DFT results

hafnium zirconium carbide HfZr2C3 (space group P3m1), (0001) in-plane biaxial strain of +0.8% by HSE06 (remark: without LO-TO splitting) => top optical phonon 681 cm⁻¹